tetragonal Ba<sub>2</sub>Sr<sub>2</sub>P<sub>2</sub>O (I4/mmm, #139), free holes | r2SCAN + spin-orbit coupling (remark: The undoped crystal's own electrons and holes change the coefficient by 10 μV/K or more up to 10¹⁸ per cm³ at 900 K, and the second set's often at heavier doping and lower temperature too. Those values hang on the gap, and on giving electrons and holes the same relaxation time. r2SCAN usually makes a gap too narrow. HSE06 gives these bands a gap of 1.19 eV) | thermopower S with 1e+18 carriers/cm³ at 600 K: 577 uV/K | thermopower S with 1e+19 carriers/cm³ at 600 K: 383 uV/K | thermopower S with 1e+20 carriers/cm³ at 600 K: 212 uV/K | thermopower S with 1e+21 carriers/cm³ at 600 K: 110 uV/K
orthorhombic NaCl<sub>3</sub> (sodium chloride) (Pnma, #62), conduction electrons | HSE06 + spin-orbit coupling | thermopower S with 1e+18 carriers/cm³ at 600 K: -792 uV/K | thermopower S with 1e+19 carriers/cm³ at 600 K: -593 uV/K | thermopower S with 1e+20 carriers/cm³ at 600 K: -395 uV/K | thermopower S with 1e+21 carriers/cm³ at 600 K: -198 uV/K
hexagonal Ba<sub>3</sub>SrTa<sub>2</sub>O<sub>9</sub> (barium strontium tantalum oxide) (P6<sub>3</sub>/m, #176), conduction electrons | r2SCAN + spin-orbit coupling | thermopower S with 1e+18 carriers/cm³ at 600 K: -678 uV/K | thermopower S with 1e+19 carriers/cm³ at 600 K: -480 uV/K | thermopower S with 1e+20 carriers/cm³ at 600 K: -290 uV/K | thermopower S with 1e+21 carriers/cm³ at 600 K: -138 uV/K
orthorhombic Cs<sub>7</sub>Au<sub>5</sub>O<sub>2</sub> (cesium gold oxide) (Immm, #71), free holes | HSE06 + spin-orbit coupling | thermopower S with 1e+18 carriers/cm³ at 600 K: 671 uV/K | thermopower S with 1e+19 carriers/cm³ at 600 K: 472 uV/K | thermopower S with 1e+20 carriers/cm³ at 600 K: 273 uV/K | thermopower S with 1e+21 carriers/cm³ at 600 K: 63 uV/K
orthorhombic Zn<sub>2</sub>NF (Pna2<sub>1</sub>, #33), conduction electrons | HSE06 + spin-orbit coupling | thermopower S with 1e+18 carriers/cm³ at 600 K: -462 uV/K | thermopower S with 1e+19 carriers/cm³ at 600 K: -268 uV/K | thermopower S with 1e+20 carriers/cm³ at 600 K: -103 uV/K
BaSr2Sc2O6 (I4/mmm), holes | r2SCAN + spin-orbit coupling | thermopower S with 1e+18 carriers/cm³ at 600 K: 691 uV/K | thermopower S with 1e+19 carriers/cm³ at 600 K: 493 uV/K | thermopower S with 1e+20 carriers/cm³ at 600 K: 299 uV/K | thermopower S with 1e+21 carriers/cm³ at 600 K: 127 uV/K
monoclinic Y<sub>4</sub>N<sub>2</sub>Te<sub>2</sub>Se (C2/m, #12), free holes | r2SCAN + spin-orbit coupling (remark: The undoped crystal's own electrons and holes change the coefficient by 10 μV/K or more up to 10¹⁸ per cm³ at 600 K and up to 10¹⁹ at 900 K, and the second set's often at heavier doping and lower temperature too. Those values hang on the gap, and on giving electrons and holes the same relaxation time. r2SCAN usually makes a gap too narrow. HSE06 gives these bands a gap of 1.05 eV) | thermopower S with 1e+18 carriers/cm³ at 600 K: 572 uV/K | thermopower S with 1e+19 carriers/cm³ at 600 K: 384 uV/K | thermopower S with 1e+20 carriers/cm³ at 600 K: 196 uV/K | thermopower S with 1e+21 carriers/cm³ at 600 K: 52 uV/K
La2O2(CO3) (C2/c), holes | r2SCAN + spin-orbit coupling | thermopower S with 1e+18 carriers/cm³ at 600 K: 728 uV/K | thermopower S with 1e+19 carriers/cm³ at 600 K: 530 uV/K | thermopower S with 1e+20 carriers/cm³ at 600 K: 332 uV/K | thermopower S with 1e+21 carriers/cm³ at 600 K: 137 uV/K
L12 TaIr<sub>3</sub>, conduction electrons | r2SCAN + spin-orbit coupling (remark: The undoped crystal's own electrons and holes change the coefficient by 10 μV/K or more up to 10²¹ per cm³ at 300 K, up to 10²¹ at 600 K and up to 10²¹ at 900 K, and the second set's often at heavier doping and lower temperature too. Those values hang on the overlap, and on giving electrons and holes the same relaxation time) | thermopower S with 1e+18 carriers/cm³ at 600 K: -2 uV/K | thermopower S with 1e+19 carriers/cm³ at 600 K: -2 uV/K | thermopower S with 1e+20 carriers/cm³ at 600 K: -2 uV/K | thermopower S with 1e+21 carriers/cm³ at 600 K: -1 uV/K
HfTiS4 (C2/m), holes | HSE06 + spin-orbit coupling | thermopower S with 1e+18 carriers/cm³ at 600 K: 652 uV/K | thermopower S with 1e+19 carriers/cm³ at 600 K: 455 uV/K | thermopower S with 1e+20 carriers/cm³ at 600 K: 261 uV/K | thermopower S with 1e+21 carriers/cm³ at 600 K: 96 uV/K
hexagonal YCo(CN)<sub>6</sub> (P6<sub>3</sub>/mmc, #194), free holes | r2SCAN + spin-orbit coupling (remark: The holes are so heavy that they may hop rather than move in bands, which the calculation assumes) | thermopower S with 1e+18 carriers/cm³ at 600 K: 776 uV/K | thermopower S with 1e+19 carriers/cm³ at 600 K: 578 uV/K | thermopower S with 1e+20 carriers/cm³ at 600 K: 379 uV/K | thermopower S with 1e+21 carriers/cm³ at 600 K: 182 uV/K
fluorite CdF<sub>2</sub> (Fm-3m, #225), free holes | r2SCAN + spin-orbit coupling | thermopower S with 1e+18 carriers/cm³ at 600 K: 875 uV/K | thermopower S with 1e+19 carriers/cm³ at 600 K: 676 uV/K | thermopower S with 1e+20 carriers/cm³ at 600 K: 478 uV/K | thermopower S with 1e+21 carriers/cm³ at 600 K: 281 uV/K
monoclinic ScSe<sub>2</sub> (scandium selenide) (C2/m, #12), conduction electrons | r2SCAN + spin-orbit coupling | thermopower S with 1e+18 carriers/cm³ at 600 K: -643 uV/K | thermopower S with 1e+19 carriers/cm³ at 600 K: -445 uV/K | thermopower S with 1e+20 carriers/cm³ at 600 K: -251 uV/K | thermopower S with 1e+21 carriers/cm³ at 600 K: -88 uV/K
BaAg2SnS4 (I222), electrons | r2SCAN + spin-orbit coupling (remark: The undoped crystal's own electrons and holes change the coefficient by 10 μV/K or more up to 10¹⁸ per cm³ at 900 K, and the second set's often at heavier doping and lower temperature too. Those values hang on the gap, and on giving electrons and holes the same relaxation time. r2SCAN usually makes a gap too narrow. HSE06 gives these bands a gap of 1.38 eV) | thermopower S with 1e+18 carriers/cm³ at 600 K: -443 uV/K | thermopower S with 1e+19 carriers/cm³ at 600 K: -250 uV/K | thermopower S with 1e+20 carriers/cm³ at 600 K: -91 uV/K
monoclinic BaY<sub>2</sub>F<sub>8</sub> (barium yttrium fluoride) (C2/m, #12), free holes | r2SCAN + spin-orbit coupling (remark: The holes are so heavy that they may hop rather than move in bands, which the calculation assumes) | thermopower S with 1e+18 carriers/cm³ at 600 K: 811 uV/K | thermopower S with 1e+19 carriers/cm³ at 600 K: 613 uV/K | thermopower S with 1e+20 carriers/cm³ at 600 K: 414 uV/K | thermopower S with 1e+21 carriers/cm³ at 600 K: 215 uV/K
monoclinic SrCa<sub>3</sub>Ti<sub>4</sub>O<sub>12</sub> (strontium calcium titanium oxide) (Pm, #6), conduction electrons | HSE06 + spin-orbit coupling | thermopower S with 1e+18 carriers/cm³ at 600 K: -704 uV/K | thermopower S with 1e+19 carriers/cm³ at 600 K: -506 uV/K | thermopower S with 1e+20 carriers/cm³ at 600 K: -312 uV/K | thermopower S with 1e+21 carriers/cm³ at 600 K: -141 uV/K
full-Heusler Fe2NbAl (Fm-3m), holes | r2SCAN + spin-orbit coupling (remark: The undoped crystal's own electrons and holes change the coefficient by 10 μV/K or more up to 10¹⁸ per cm³ at 600 K and up to 10²⁰ at 900 K, and the second set's often at heavier doping and lower temperature too. Those values hang on the gap, and on giving electrons and holes the same relaxation time) | thermopower S with 1e+18 carriers/cm³ at 600 K: 402 uV/K | thermopower S with 1e+19 carriers/cm³ at 600 K: 458 uV/K | thermopower S with 1e+20 carriers/cm³ at 600 K: 281 uV/K | thermopower S with 1e+21 carriers/cm³ at 600 K: 144 uV/K
AgBi3S5 (C2/m), electrons | r2SCAN + spin-orbit coupling (remark: The undoped crystal's own electrons and holes change the coefficient by 10 μV/K or more up to 10¹⁹ per cm³ at 600 K and up to 10¹⁹ at 900 K, and the second set's often at heavier doping and lower temperature too. Those values hang on the gap, and on giving electrons and holes the same relaxation time. r2SCAN usually makes a gap too narrow. HSE06 gives these bands a gap of 0.64 eV) | thermopower S with 1e+18 carriers/cm³ at 600 K: -169 uV/K | thermopower S with 1e+19 carriers/cm³ at 600 K: -300 uV/K | thermopower S with 1e+20 carriers/cm³ at 600 K: -148 uV/K | thermopower S with 1e+21 carriers/cm³ at 600 K: -30 uV/K
trigonal BaCaCr<sub>2</sub>O<sub>8</sub> (barium calcium chromium oxide) (P-3m1, #164), conduction electrons | HSE06 + spin-orbit coupling | thermopower S with 1e+18 carriers/cm³ at 600 K: -825 uV/K | thermopower S with 1e+19 carriers/cm³ at 600 K: -627 uV/K | thermopower S with 1e+20 carriers/cm³ at 600 K: -428 uV/K | thermopower S with 1e+21 carriers/cm³ at 600 K: -231 uV/K
monoclinic La<sub>2</sub>Ti<sub>2</sub>O<sub>7</sub> (lanthanum titanium oxide) (C2/m, #12), free holes | r2SCAN + spin-orbit coupling | thermopower S with 1e+18 carriers/cm³ at 600 K: 794 uV/K | thermopower S with 1e+19 carriers/cm³ at 600 K: 596 uV/K | thermopower S with 1e+20 carriers/cm³ at 600 K: 398 uV/K | thermopower S with 1e+21 carriers/cm³ at 600 K: 206 uV/K
monoclinic SrGa<sub>2</sub>O<sub>4</sub> (strontium gallium oxide) (P2<sub>1</sub>/c, #14), free holes | r2SCAN + spin-orbit coupling (remark: The holes are so heavy that they may hop rather than move in bands, which the calculation assumes) | thermopower S with 1e+18 carriers/cm³ at 600 K: 833 uV/K | thermopower S with 1e+19 carriers/cm³ at 600 K: 635 uV/K | thermopower S with 1e+20 carriers/cm³ at 600 K: 437 uV/K | thermopower S with 1e+21 carriers/cm³ at 600 K: 242 uV/K
monoclinic CaZn(SO<sub>4</sub>)<sub>2</sub> (C2/m, #12), conduction electrons | HSE06 + spin-orbit coupling | thermopower S with 1e+18 carriers/cm³ at 600 K: -503 uV/K | thermopower S with 1e+19 carriers/cm³ at 600 K: -307 uV/K | thermopower S with 1e+20 carriers/cm³ at 600 K: -131 uV/K
NaZn2(HPO4)(PO4) (P-1), electrons | HSE06 + spin-orbit coupling | thermopower S with 1e+18 carriers/cm³ at 600 K: -497 uV/K | thermopower S with 1e+19 carriers/cm³ at 600 K: -301 uV/K | thermopower S with 1e+20 carriers/cm³ at 600 K: -127 uV/K
alpha-Zr<sub>2</sub>O(PO<sub>4</sub>)<sub>2</sub>, free holes | r2SCAN + spin-orbit coupling | thermopower S with 1e+18 carriers/cm³ at 600 K: 782 uV/K | thermopower S with 1e+19 carriers/cm³ at 600 K: 584 uV/K | thermopower S with 1e+20 carriers/cm³ at 600 K: 386 uV/K | thermopower S with 1e+21 carriers/cm³ at 600 K: 192 uV/K